DFT results

At the DFT-LDA level, nickel-site copper (CuNi) (site 6 of 6) in orthorhombic Ti2TaNi6Pt3 in Pmm2 (8.33% Cu-doped) shows a N(E) within ~0.4 eV of E_F of 0.697 states/eV per atom.
At the r²SCAN level, cubic GeSn7 in P-43m shows a N(E) within ~0.4 eV of E_F of 0.086 states/eV per atom.
According to AM05, aluminum-site lead (PbAl) in C15 CaAl2 (site fraction 1/32) has a N(E) within ~0.4 eV of E_F of 0.489 states/eV per atom.
At the r²SCAN level, silicon-site arsenic (As(Si)) (next to 1 Ge, 4 Si, 3 V and 2 W) in monoclinic VW3Ge2Si6 in C2/m (site fraction 1/18) shows a N(E) within ~0.4 eV of E_F of 0.220 states/eV per atom.